{"formula": "AuGa", "sg": "Pnma", "xc": "r2SCAN meta-GGA", "remark": "doubtful: it includes the strain energy of another functional's geometry", "energy of formation [eV/atom]": -0.24}